1. amorphous Si4O5N2 network, one NO molecule, at one cell's lowest site, centred 2.89 Å from the nearest atom of the undisturbed glass, closest contact N to O 2.88 Å, at rest: r2SCAN+rVV10 (remark: a learned potential made the glass; the search can miss sites where the gas takes an electron or reacts) Bader charge of the molecule -0.02 e, share of the free molecule's spin that stays on it 0.97, bond length in the molecule 1.166 Å, largest displacement of an atom of the glass 0.03 Å, strain energy of the glass 0.00 eV